Compound; Symmetry; System; Theory; Remark; Relaxed ΔW_sep per C atom (bulk-to-surface E_seg, negative if embrittling) [eV]; Change in relaxed work of separation ΔW_sep/W_sep,0 relative to the pure crystal [%]; Relaxed cleavage energy (sum over both faces) [J m-2]
CoSi2; Fm-3m, no. 225; (111) cleavage through a layer of interstitial C, C1 fluorite type, C density 2.05 nm⁻² (1/4 planar primitive cells), cell kept neutral, split between atomic planes 1.53 Å apart, Si as the outermost layer on each side; PBEsol on rescaled r2SCAN geometries; not checked against measurements; -0.95; -9.1; 3.11